Computed values

At the PBEsol on HSE06 geometries level, the complex formed by a N vacancy and Ga-site Zn in GaN (charge +1, spin 1/2, about Cs symmetry, nucleus: Ga with 4 N at 1.93 to 2.00 Å, 5.28 Å from the atom with the most spin, mean of 2 alike) (remark: this charge is never the stable one) shows an e²qQ/h for ⁶⁹Ga of 15.4 MHz and a Voronoi spin population of the atom of 0.004 electrons.